Simulation summary

Q: What does DFT (r2SCAN) give for Sr2SnGe (Amm2)?
A: The average partial charge on strontium by Bader partitioning is 1.32 e, the average partial charge on tin by Bader partitioning is -1.23 e and the average partial charge on germanium by Bader partitioning is -1.42 e.

Q: What does DFT (r2SCAN) give for Y$_3$Pt$_7$Cu$_2$ (R-3m)?
A: The average partial charge on yttrium by Bader partitioning is 1.82 e, the average partial charge on platinum by Bader partitioning is -0.81 e and the average partial charge on copper by Bader partitioning is 0.11 e.

Q: What does DFT (r2SCAN) give for ordered Hf$_{0.5}$Zr$_{0.5}$ (Pmma)?
A: The average partial charge on hafnium by Bader partitioning is -0.39 e and the average partial charge on zirconium by Bader partitioning is 0.39 e.

Q: What does r2SCAN+rVV10 give for C$_{15}$H$_{14}$N$_2$O$_2$ (P-1)?
A: The average partial charge on carbon by Bader partitioning is 0.15 e, the average partial charge on hydrogen by Bader partitioning is 0.13 e, the average partial charge on oxygen by Bader partitioning is -1.02 e and the average partial charge on nitrogen by Bader partitioning is -0.98 e.